{"formula": "Bi8 S9 Te3", "sg": "Pm", "xc": "vdW-DF2", "remark": "doubtful: the cell and its end members may not have kept one structure", "ΔE_mix vs. Pnma Bi2S3 and Pnma Bi2Te3 [meV/atom]": 18.30}